Calculated properties

Crystal & Space group & Functional & Average volume per atom [Å^3/atom] \\
\hline
rhombohedral Al1 Cu2 Ga1 O4 & R$\bar{3}$m & MACE-MPA-0+D3(BJ) (machine-learned potential) & 10.6 \\